Computed values

At the r2SCAN+rVV10 on r2SCAN geometries level, a single interstitial Mg atom in a-Ta3N5 (q = +2, cell-to-cell mean) (remark: not checked against measurements; a learned potential made the glass) shows a migration energy barrier to a distance of 10 Å, referenced to the lowest site of 3.32 eV.

According to HSE06 on r2SCAN geometries, a single interstitial Ag atom in a-SiBCN:H with 8% H (q = +1, cell-to-cell mean) (remark: not checked against measurements; the glass is a bond-switching model; the guest binds to a flaw of the glass in some cells; the glass settles at the lowest site, which raises the barrier) has a migration energy barrier to a distance of 10 Å, referenced to the lowest site of 1.46 eV.